* ZnF2(101)/LiRhO2(10-14) interface: r2SCAN+rVV10 work of separation 1.17 J/m², shortest distance across 1.90 Å, interface dipole 0.676 eV
* P63/mcm Y5Si3(0001) on Im-3m V(111): r2SCAN+rVV10 work of separation 3.19 J/m², shortest distance across 2.48 Å, contact potential -0.226 eV
* AlGaN2(010) [wurtzite (10-10)]/TeO3(10-11) interface: r2SCAN+rVV10 work of separation 2.32 J/m², shortest distance across 1.47 Å, interface dipole -2.08 eV
* V3B2(100)/ZnF2(101) interface: r2SCAN+rVV10 (remark: this method failed a lab check: work of separation) work of separation 2.25 J/m²
* CdCl2(0001)/TiS3(001) interface, fit 2: r2SCAN+rVV10 work of separation 0.251 J/m², shortest distance across 3.55 Å, interface dipole 0.0139 eV
* Os(0001)/Co2Si(001) interface: r2SCAN+rVV10 work of separation 4.86 J/m², shortest distance across 2.38 Å, contact potential 0.642 eV
* Xe(111)/ThSiO4(100) interface: r2SCAN+rVV10 work of separation 0.248 J/m², shortest distance across 3.43 Å, interface dipole -0.233 eV
* Fe(100)/SrSnO3(010) interface: r2SCAN+rVV10 (remark: this method failed a lab check: work of separation) work of separation 2.46 J/m²